DFT results

According to r2SCAN, PdRhSe4 (P2/m) has a total magnetic moment per atom of 0.00 μB/atom.

At the r²SCAN+rVV10 level, h-BN (P63/mmc) shows a formation enthalpy of -1.41 eV atom⁻¹. As measured, it has a formation enthalpy of -254.4 kJ/mol (hexagonal, 298 K).

At the r2SCAN level, AgAuF₄ (No. 124) shows an energy relative to the most stable decomposition products of 51 meV/atom.

At the r2SCAN level, Ba₂MgB₆O₁₂ (No. 166) shows a total magnetic moment per atom of 0.00 μB/atom.

At the r²SCAN+U level, NiFeOF₃ (No. 31) shows a total magnetic moment per atom of 0.00 μB/atom.

At the r2SCAN level, Li₃Sc₂Mg₂B₂ (No. 187) shows a calculated density of 1.83 g/cm^3, an energy relative to the most stable decomposition products of 22 meV/atom, a cohesion energy of 3.48 eV atom⁻¹ and a density of states at the Fermi energy of 0.54 per eV per atom.

According to r²SCAN+rVV10, LiMo₂S₄F (No. 156) has a calculated density of 4.40 g/cm^3, an energy relative to the most stable decomposition products of 53 meV/atom and a cohesion energy of 4.84 eV atom⁻¹.

At the r²SCAN+rVV10 level, Cs₂BaTe₂ (No. 72) shows a mean atomic volume of 55.9 A^3/atom.